crystal & space group & case & method & remark & surface energy [J/m²] & measured \\
\hline
half-Heusler TiPtGe(110) surface & F-43m, no. 216 & film 10.6 angstroms in thickness & GGA-PBE & - & 1.89 & - \\
CoNiSi$_4$(11-20) surface & R-3m, no. 166 & film 9.4 angstroms in thickness & rev-vdW-DF2 & doubtful: it includes the strain energy of another functional's geometry & 1.76 & - \\
MoRu(110) surface & Pm-3m, no. 221 & film 11.0 angstroms in thickness & PET-OMat-S (machine-learned potential) & doubtful: the cells may differ in a second way, such as a distortion that only some of them made, so their differences needn't come from the stated change & 1.56 & - \\
Al$_3$Ag(111) surface & Pm-3m, no. 221 & film 11.6 angstroms in thickness & EAM (force field) & - & 0.95 & - \\
Fe$_3$PtPd$_2$(110) surface & P4/mmm, no. 123 & film 3.8 angstroms in thickness & EAM (force field) & - & 2.06 & - \\
W$_2$GeSi$_3$(010) surface & Amm2, no. 38 & film 6.9 angstroms in thickness & PW91 & doubtful: it includes the strain energy of another functional's geometry & 2.01 & - \\
Ag & Fm-3m & (311) surface, 12.5 Å film & LDA & doubtful: it includes the strain energy of another functional's geometry & 1.30 & Ag (Fm-3m): mean surface energy = 1.14 J/m² (crystal-vapour) \\
Mo2Cr & I4/mmm & (110) surface, 10.9 Å film & WC & doubtful: it includes the strain energy of another functional's geometry & 3.04 & - \\
GaAlAs2 & Cm & (010) surface, 8.0 Å film & r²SCAN & - & 0.70 & - \\
L10 NiFe(110) surface & - & film 8.7 angstroms in thickness & GGA-PBEsol & - & 2.75 & - \\
beta-Ga2O3 & C2/m & (001) surface, 5.6 Å film & MACE-MPA-0 (machine-learned potential) & - & 0.61 & - \\
In2AlPSb2 & Imm2 & (010) surface, 8.8 Å film & MACE-MPA-0 (machine-learned potential) & - & 0.45 & - \\
SrLaPd$_4$As$_4$(010) surface & C2/m, no. 12 & film 8.6 angstroms in thickness & GGA-PBEsol & - & 1.04 & - \\
CoFeTe2 & Imm2 & (100)-oriented surface, 7.9 Å slab & GGA-PBEsol & - & 0.79 & - \\
ZrO$_2$(100) surface & Pca2$_1$, no. 29 & film 5.3 angstroms in thickness & GGA-PBE & doubtful: it includes the strain energy of another functional's geometry & 1.08 & ZrO2 (monoclinic, P21/c): mean surface energy = 2.9 J/m² (surface enthalpy, hydrated surface, averaged over facets, calorimetry on nanoparticles) \\
TaNbC2 & R-3m & (11-20) surface, 9.4 Å film & GGA-PBEsol & - & 3.47 & - \\